DFT results

BeCN2 (Pbcm) / r2SCAN meta-GGA / enthalpy of formation -0.52 eV per atom
Br2La2Nb2O7 (P42/m) / HSE06 hybrid DFT / calculated band-gap energy 2.99 eV
N3OZr4 (Pm-3m) / DFT (PBEsol) / enthalpy of formation -2.08 eV per atom
O6Sc2W (P21/c) / HSE06 hybrid DFT / calculated band-gap energy 4.38 eV
O8PdZn6 (Fm-3m) / HSE06 hybrid DFT / enthalpy of formation -1.21 eV per atom
Sc2SiO5 (P-1) / HSE06 hybrid DFT / calculated smallest direct band-gap energy Eg,dir 5.93 eV / density 3.54 g/cm³ / decomposition energy (negative if stable) 30 meV atom⁻¹; vs observed: Sc2SiO5 (C2/c): density 3.49 g/cm³
Au4Zn (C2/m), (11-1) surface / r2SCAN meta-GGA / surface formation energy 0.90 J/m2
B4C4Li2Mg (P21/m) / r2SCAN+rVV10 / net magnetic moment μ 0.00 μB/atom
Mg31PoS8Te24 (Cm) / HSEsol / net magnetic moment μ 0.00 μB/atom
AuIr3Sn4 (P21/c) / r2SCAN meta-GGA / density 12.89 g/cm³ / decomposition energy (negative if stable) 6 meV atom⁻¹ / cohesive energy of the solid 4.96 eV per atom / density of states at the Fermi energy 0.35 per eV per atom
Zr2CO (P63/mmc) / r2SCAN meta-GGA / net magnetic moment μ 0.00 μB/atom
Tl2SrTe2 (R-3m), interstitial H / the study of a defect (r2SCAN, against HSE06's band edges) / ΔHf of the defect at EF = E_VBM + Eg/2 in its most favorable growth limit 1.54 eV